With DFT (r2SCAN), we obtain for AlSiCN (P3m1, #156) a mean sound velocity (Debye average) of 7.67 km/s, a maximum speed of sound in any direction of 12.04 km/s, a slowest speed of sound in any crystal direction of 6.23 km/s, a Zac (polycrystalline) of 37.2 MRayl and an amorphous limit of the lattice thermal conductivity at 300 K from the Cahill model of 1.69 W/mK.
Calculations on double perovskite Ca2InTaO6 with DFT (r2SCAN) yield a mean sound velocity (Debye average) of 4.09 km/s, a maximum speed of sound in any direction of 6.89 km/s, a slowest speed of sound in any crystal direction of 3.48 km/s, a Zac (polycrystalline) of 41.7 MRayl and an amorphous limit of the lattice thermal conductivity at 300 K from the Cahill model of 1.19 W/mK.
With DFT (r2SCAN), we obtain for Ca2ScSbO6 (P21/c, #14) a mean sound velocity (Debye average) of 5.00 km/s, a maximum speed of sound in any direction of 8.05 km/s, a slowest speed of sound in any crystal direction of 4.21 km/s, a Zac (polycrystalline) of 36.8 MRayl and an amorphous limit of the lattice thermal conductivity at 300 K from the Cahill model of 1.36 W/mK.
With r²SCAN+U, we obtain for inverse spinel NiFe2O4 (Imma) a mean sound velocity (Debye average) of 4.21 km/s, a maximum speed of sound in any direction of 7.76 km/s, a slowest speed of sound in any crystal direction of 3.31 km/s, a Zac (polycrystalline) of 39.9 MRayl and an amorphous limit of the lattice thermal conductivity at 300 K from the Cahill model of 1.35 W/mK.
Calculations on Ga2SnTe (I-42d) with DFT (r2SCAN) yield a mean sound velocity (Debye average) of 2.45 km/s, a maximum speed of sound in any direction of 4.08 km/s, a slowest speed of sound in any crystal direction of 1.79 km/s, a Zac (polycrystalline) of 20.6 MRayl and an amorphous limit of the lattice thermal conductivity at 300 K from the Cahill model of 0.46 W/mK.
With DFT (r2SCAN), we obtain for pyrite-type ZnSe2 (Pa-3, #205) a mean sound velocity (Debye average) of 2.49 km/s, a maximum speed of sound in any direction of 4.59 km/s, a slowest speed of sound in any crystal direction of 1.73 km/s, a Zac (polycrystalline) of 25.1 MRayl and an amorphous limit of the lattice thermal conductivity at 300 K from the Cahill model of 0.61 W/mK.
Calculations on Al4CO4 (Cmc21, #36) with DFT (r2SCAN) yield a mean sound velocity (Debye average) of 5.72 km/s, a maximum speed of sound in any direction of 10.47 km/s, a slowest speed of sound in any crystal direction of 4.50 km/s, a Zac (polycrystalline) of 25.4 MRayl and an amorphous limit of the lattice thermal conductivity at 300 K from the Cahill model of 1.44 W/mK.
With DFT (r2SCAN), we obtain for TlMoO2(PO4) (Fddd) a mean sound velocity (Debye average) of 2.24 km/s, a maximum speed of sound in any direction of 4.59 km/s, a slowest speed of sound in any crystal direction of 1.59 km/s, a Zac (polycrystalline) of 19.9 MRayl and an amorphous limit of the lattice thermal conductivity at 300 K from the Cahill model of 0.68 W/mK.